Calculated properties

Ga vacancy near the SiO2 interface on both polar faces of GaN, 5.9 Å into the GaN from interface 1 (Ga-face (0001) GaN against SiO2), site bonded to 4 N; TASK (remark: one site in one model; not converged with the cell's size; an unsure charge correction; the same calculation in HSE06 missed its lab check); transition level above valence band of GaN (-1/-2) 1.12 eV; transition level above valence band of GaN (-2/-3) 1.58 eV